## Al2GaPSb2 (space group #8)
r2SCAN+D3(BJ)-ATM results
volume: 26 Å³ per atom

## W2Mo3NbCN5 (space group #6)
PET-MAD-S 1.6 (machine-learned potential) results
transverse speed of sound in a polycrystal: 3.407 km/s
elastic Debye temperature: 520.6 K

## Ca3La6B2CSn3 (space group #12)
r²SCAN results
mean distance from C to its 6 nearest neighbours: 2.559 Å
mean distance from B to its 6 nearest neighbours: 2.632 Å

## Zr2Hf5N2 (space group #12)
GGA-PBEsol results
volume: 18 Å³ per atom

## ZnCu4La5(110) surface (space group #123), 5.1 Å thick film
HSEsol results
remark: doubtful: it includes the strain energy of another functional's geometry
surface energy: 0.9 J/m²

## Cu4Hg2SnPbSe8 (space group Imm2)
r²SCAN results
formation energy: -0.3 eV per atom

## SrSnF6 (space group Fm-3m), (001) surface, 4.4 Å film
HSE results
mean distance to the nearest neighbour: 2.021 Å
distance between the film's outermost nuclei: 3.817 Å
shortest distance between two atoms: 1.909 Å

## Mg3RhAg (space group C2/c), Cd substituting for Mg (next to 2 Ag, 9 Mg and 3 Rh), 1 in 18
r²SCAN results
substitution energy: 0.2 eV